formula, space group, system, method, remark, result
homogeneous gas-phase silylation step AlF3 + Si2H6 → Al(SiH3)F2 + SiH3F, -, -, r²SCAN-D4//ωB97X-D3(BJ), not checked against measurements, 298 K reaction enthalpy 40.6 kJ mol⁻¹
bare Ru(0001), -, "reaction MoO2Cl2 → MoOCl2* + O* at a full inhibitor layer of ethanol (bound by EtOH → C2H5O* + ½ H2; 5.7 per nm²), less one molecule per cell,, 1.57 nm² cell, gas at 10 Pa", transition-state theory on rev-vdW-DF2//r²SCAN+rVV10, "not checked against measurements; from a constrained structure, not a true saddle; its electronic state is in doubt; the inhibitors move aside, over an unknown barrier; the rate leaves out the wait in a deeper state, so may be far too fast; the top may be a constrained point on the way into the layer; with estimated vibrations", log10 of the reverse rate constant in s⁻¹ at 400 °C -0.7; log10 of the reaction probability at 400 °C -1.5
Rh(cyclo-C(CH2)CHCHCHCH)* → Rh* + cyclo-C(CH2)CHCHCHCH* on Rh(211), -, -, rev-vdW-DF2, this method puts whole depositions too far uphill, "energy change of the surface reaction, each species adsorbed on its own 0.16 eV"
LaAlSi2, P-3m1, r2SCAN structure, r2SCAN, -, average Fermi velocity 6.96 ×10⁵ m/s
acid hydrolysis of the Zr–O bond in the ZrO2 cluster model Zr(OH)2F-OZr(OH)3 by aqueous H3O⁺, -, "microsolvated by 3 additional H2O, c(etchant) = 1 mol/L, bond hydrolysis", r²SCAN-D4/SMD//B3LYP-D4, "this method missed its lab check; the metal has fewer neighbors than in many solids, so may react far more easily than its film; the metal may hold too few waters; ωB97M-V's barriers on metals are below measured ones; forms with a further bridge, which can be much lower, were left out", "effective activation Gibbs energy at 25 °C (maximum rise above the lowest preceding minimum, reactants included) 54.1 kJ mol⁻¹; common logarithm of the transition-state theory (TST) rate per bond per second in 1 molar etchant at 25 °C 3.3"
β-Si3N4(0001) with 6.0 NH2 and 6.0 NH per nm², -, "Br atom (bonded to Ti; accepting 2 H bonds from N; one of 4 alike) of intact adsorbed TiBr4, coverage 0.67 per nm²", r²SCAN ΔSCF on r²SCAN+rVV10 geometries, not checked against measurements, initial-state contribution to the Br 3d5/2 core-level shift relative to Br bonded to Ti in gas-phase TiBr4 -2.05 eV
zinc-blende Si0.5Ge0.5, -, "germanium–silicon divacancy, an ordered alloy, charge +1, spin 1/2, about Cs symmetry, nucleus: Si with 4 Ge at 2.40 to 2.41 Å, 3.92 Å from the atom with the most spin", r²SCAN on HSE06 geometries, -, spin density integrated over the atom's Voronoi cell 0.034 electrons
interstitial O in amorphous Ga-Zn oxide (Ga:Zn = 2:1), -, "at a site where it rests at charge 0 as a peroxide ion, with O bonded to Ga at 2.04 Å, Ga at 2.21 Å, and O bonded to Zn at 1.94 Å, Ga at 2.03 Å", HSE06, "a learned potential made the glass; not checked against measurements, and a related check on crystals missed; the RPA puts such levels lower in energy; one site in one model", transition level ε(2−/0) measured down from the CBM 1.73 eV
P21/c monoclinic phase of ZrO2 with Ti dopants occupying 6.25% of cation sites, -, "epitaxial constraint: polar phase (111), biaxial strain +2%, orientation of lowest energy for this phase, 1 SQS, Zr30Ti2O64", HSE06 on r²SCAN+rVV10 geometries, not checked against measurements, calculated VBM–CBM gap (counting any defect levels) 4.87 eV
bare Cu(111), -, "reaction Hf(MeCp)2Me(OMe) → Hf(MeCp)2(OMe)* + Me* (Hf(MeCp)2Me(OMe) = methoxo(methyl)bis(methylcyclopentadienyl)hafnium) at a full inhibitor layer of acetic acid (bound by AcOH → C2H3O2* + ½ H2; 6.7 per nm²), less one molecule per cell,, 1.48 nm² cell", optB88-vdW//r²SCAN+rVV10, "not checked against measurements; an unconfirmed saddle; the inhibitors move aside, over an unknown barrier", "transition-state energy relative to the separated reactants 0.67 eV; reaction barrier from the adsorbed state 1.57 eV; shift of the transition-state energy by the inhibitor, inhibited less uninhibited surface, each at its best site 1.08 eV"
Si–N bond-breaking reaction of Si(NH2)3-N(SiH3)2 (a cluster representing silicon nitride) with HF and H3PO4 in water, -, "extra explicit H2O: 3, etchant: 1 mol/L, preassociated, mechanism: associative", PBE0-D3(BJ)/SMD//B3LYP-D4, this method missed its lab check, "Gibbs free energy of the reactant complex relative to the separated reactants at 25 °C -13.2 kJ mol⁻¹; Gibbs free energy change at 25 °C from the separated reactants to transition state 1 (Si-F bond-forming step) 3.3 kJ mol⁻¹; Gibbs free energy at 25 °C of adduct intermediate Int1 referenced to the infinitely separated reactants -56.9 kJ mol⁻¹; relative free energy at 25 °C of the adduct formed as the second intermediate, with the sum of the isolated reactants set to zero -73.9 kJ mol⁻¹; G(TS3) − G(separated reactants) at 25 °C for forming the Si–O bond with 2 H transfers -30.1 kJ mol⁻¹; G_rel of the 3rd intermediate (adduct, T = 25 °C, zero at isolated reactants) -129.8 kJ mol⁻¹"
gaseous AlMe2(NH2)⁻, -, "doublet, anion of: amidodimethylaluminium", ωB97X-D3(BJ), more diffuse functions might bind the anion more; the ion is at best metastable, charge on the Al atom from Hirshfeld population analysis (HPA) 0.03 e; Hirshfeld partial charge on each Me ligand -0.35 e; q_Hirshfeld(NH2 ligand) -0.33 e; unpaired spin population on aluminum from Hirshfeld analysis 0.73; spin population (Hirshfeld) of each Me ligand 0.1; amido ligand spin population (Hirshfeld) 0.08
a 2-atom W cluster on α-cristobalite SiO2(101) with 4.9 Cl per nm², -, unreacted with the surface, rev-vdW-DF2, the same calculation in r2SCAN+rVV10 missed its lab check; rests on an intact structure that is metastable against reacting with the surface, energy of the heaped or upright form less the flat-lying form 0.06 eV
otherwise H-covered Si(001)-2×1, -, "reaction SiHCl3(g) → SiHCl2* + Cl* (dissociative adsorption; SiHCl2 goes to the P atom and Cl to the Si atom) at the two atoms of one dimer (bare Si and bare P), 2.36 nm² cell", r²SCAN+rVV10, the saddle covers only part of the step, "ΔZPE‡ (transition state minus adsorbed state) 0.00 eV; zero-point correction to E_TS, with the separated reactants as the zero of energy 0.01 eV"
amorphous 2:1:2 indium-gallium-zinc oxide, -, "O atom (bonded to 1 In and 3 Zn; 3.98 Å from the defect) at interstitial H (charge +1; as a hydroxyl; nearest metals Zn at 2.5 Å, Zn at 2.6 Å, In at 2.8 Å, Zn at 2.9 Å and Zn at 3.0 Å)", HSE06 on r²SCAN geometries, such values missed their lab check; a learned potential made the glass, NQCC C_Q for ¹⁷O -2.98 MHz
divanadium phosphide, Pnma, "structure optimized with r2SCAN, axes chosen so that c > a > b", HSE06 + Boltzmann transport with a constant relaxation time, the same calculation in r2SCAN missed its lab check on Hall coefficients for a constant mean free path, "ordinary Hall coefficient R_0 at 295 K in a weak field parallel to a (negative for electron-like carriers) -1.47 ×10⁻¹⁰ m³/C; ordinary R_H at 295 K (H ∥ b, low-field limit, negative if electron-like) -3.46 ×10⁻¹⁰ m³/C; low-field ordinary Hall coeff. (295 K, B ∥ c, n-type negative) -2.27 ×10⁻¹⁰ m³/C; direction-averaged ordinary low-field Hall coefficient R_H at 295 K (negative for electrons) -2.40 ×10⁻¹⁰ m³/C"
gas-phase reaction Ru(EtCp)Me(CO)2 + H2 → Ru(EtCp)H(CO)2 + CH4, -, -, transition-state theory on r²SCAN-D4//PBE0-D3(BJ), not checked against measurements; oxidative addition wasn't searched, log10 of the rate per molecule in s⁻¹ at a co-reactant partial pressure of 100 Pa and 200 °C -15.3; log10 of the rate per molecule in s⁻¹ at a co-reactant partial pressure of 100 Pa and 300 °C -11.9; log10 of the rate per molecule in s⁻¹ at a co-reactant partial pressure of 100 Pa and 400 °C -9.4
silicon carbide, P6_3mc, "carbon interstitial at the 90-degree C-core basal-plane Shockley partial, 4H polytype, Burgers vector 1/3⟨1-100⟩, line along ⟨11-20⟩, glide plane (0001), core structure: glide set, with the double-period reconstruction, one defect per 12.3 Å of line", r2SCAN, this method missed its lab check in Si, "dislocation binding energy for a Fermi level 0.48 eV above the valence band maximum, positive if attractive 4.62 eV; dislocation binding energy for a Fermi level 2.4 eV above the valence band maximum, positive if attractive 5.86 eV"
gaseous YMeCl2, -, name: dichloro(methyl)yttrium, binary-encounter-Bethe (BEB) theory on Hartree-Fock orbitals with an ωB97M-V threshold, not checked against measurements; Hartree-Fock's electronic state may differ from DFT's, maximum total electron-impact ionization cross section 13.6 Å²; electron ionization (EI) cross-section peak energy 70 eV
electron-impact fragmentation of BCl2(NSi2H6) gas into the cation BCl(NSi2H6)⁺ and the atomic anion Cl⁻, -, -, r²SCAN-D4//ωB97X-D3(BJ), not checked against measurements, thermodynamic energy threshold E_thr at 0 K 7.76 eV
a Si dangling bond (backed by two Si and one O) near the interface of Al2O3 on Si(001), -, "0.6 Å into the Si from interface 1, the upper (001) face of Si against Al2O3, total charge 0, reaction: Si• + NH3 → Si-NH2 + H", r²SCAN+rVV10 + transition-state theory with a kT/h prefactor, "one path at one site in one model; the bonds that change differ from those named; the released atom ends up bonded, not free; not checked against measurements", zero-point-corrected log10 of the reverse reaction rate in s⁻¹ at 125 °C 10.5; zero-point-corrected log10 of the reverse reaction rate in s⁻¹ at 400 °C 11.7
gaseous GaMe3(OMe2)⁺, -, "doublet, cation of: (dimethyl ether)trimethylgallium", ωB97X-D3(BJ), -, max. Hirshfeld spin population per Me ligand 0.77; Hirshfeld spin population on the dimethyl ether ligand 0.01
"monoclinic HfO2, space group P21/c, doped with scandium (12.5% of cation sites) and containing 3.12% compensating oxygen vacancies", -, "epitaxial constraint: polar phase (001), biaxial strain +2%, orientation of lowest energy for this phase, 1 SQS, Hf28Sc4O62", r2SCAN, not checked against measurements, shortest cell edge in the pseudocubic setting 5.136 Å; intermediate pseudocubic lattice parameter 5.141 Å; longest pseudocubic axis 5.325 Å
EI fragmentation IrO(OH)2 + e⁻ → [OH]⁺ + IrO(OH) + 2e⁻ (gas phase), -, -, CCSD(T)//ωB97X-D3(BJ), not checked against measurements, thermodynamic energy threshold E_thr at 0 K 15.68 eV